Simulation summary

r²SCAN ΔSCF on r²SCAN+rVV10 geometries run on am-InGaZnO4 with a surface OH concentration of 6.9 per nm², N atom (bonded to 2 H and N, and to Ga of the surface; donating 2 H bonds to O) of intact adsorbed N2H4, at a coverage of 0.86/nm² (remark: not checked against measurements; one small patch, and a learned potential made the glass; the surface is metastable, as it has a lower form) finished: N 1s BE shift (reference: N attached to N and 2 H in N2H4 vapor) = -0.83 eV, initial-state contribution to the N 1s core-level shift relative to N bonded to 2 H and N in gas-phase N2H4 = 1.33 eV, final-state contribution to the N 1s core-level shift relative to N bonded to 2 H and N in gas-phase N2H4 = -2.16 eV